At the r²SCAN level, Zr5InPb3 [P63/mcm] shows a cell parameter a of 8.908 angstrom and a lattice constant c of 6.012 angstrom.
At the PBEsol level, planar-constrained hexagonal h-ZnO with 16.7% of the cations replaced by Mg (epitaxially strained to the (0001) plane of the wurtzite phase at +3% biaxial strain, single Zn40Mg8O48 SQS) (remark: not checked against measurements) shows an a-axis lattice constant of 3.333 angstrom and a c of 4.598 angstrom.
According to LDA, wurtzite GaN with 12.5% Mg and 4.17% Mo on the cation sublattice (fully relaxed, single Ga40Mg6Mo2N48 SQS) (remark: not checked against measurements) has an a-axis lattice constant of 3.189 angstrom and a c of 5.153 angstrom.
According to r²SCAN, rock salt Al0.75Sc0.25N with Ca on 2.08% of the cation sites and Zr on 2.08% of the cation sites (stress-free, one quasi-random Al34Sc12ZrCaN48 cell) (remark: not checked against measurements) has an a-axis lattice constant of 4.210 angstrom.